DFT results

Ti(NMe2)4 adsorbed on bare Ru(0001), intact molecule, surface coverage 0.99 nm^-2
functional: rev-vdW-DF2
shortest adsorbate–surface Ti–Ru distance: 2.79 Å

Ti(OMe)4 adsorbed on bare RuAl(110), coverage 1.00 per nm², intact
functional: vdW-DF2
shortest adsorbate–surface Ti–Ru distance: 2.47 Å